Simulation summary

With r²SCAN, we obtain for ScRuB2 [Pnma] a magnetic moment per atom of 0.00 μ_B/atom. Calculations on Al5Ni2Ho [Immm] with revTPSS (remark: 4f moments left out) yield a magnetic moment per atom of 0.00 μ_B/atom.